First-principles data

| Formula | System | Theory | Remark | Result |
|---|---|---|---|---|
| amorphous-phase Ga2O3 | Ga atom (bonded to 4 O; 3.20 Å from the defect) at interstitial H (charge -1; as a hydroxyl; nearest metals Ga at 2.5 Å, Ga at 2.5 Å, Ga at 2.7 Å, Ga at 3.2 Å and Ga at 3.2 Å) | LAK on r²SCAN geometries | such values missed their lab check; a learned potential made the glass; metals trap two of the electrons | quadrupole interaction constant C_Q of the ⁷¹Ga nucleus -16.3 MHz |
| clean m-HfO2(001) | O atom (bonded to C, and to Hf of the surface) of intact adsorbed HCOOH, adsorption density 0.95 nm⁻² | HSE06 ΔSCF on r²SCAN+rVV10 geometries | not checked against measurements; the surface is metastable, as it has a lower form; at best metastable, as a reacted form is lower; a bond of the surface opens | E_B(O 1s) − E_B(O 1s, O bonded to C in HCOOH gas) -1.48 eV |